1. ordered Mg0.125Zn0.875Se (F-43m, cubic), Mg-site Cr (CrMg), atomically ordered alloy: DD-RSH-CAM (remark: this method missed its lab check on levels) emission width at 300 K (electron capture at charge +1) 0.36 eV
2. ordered Mg0.75Cd0.25Te (P-43m, cubic), Cd-site Sc (ScCd), atomically ordered alloy: DD-RSH-CAM (remark: this method missed its lab check on levels) emission width at 300 K (hole capture at charge 0) 0.33 eV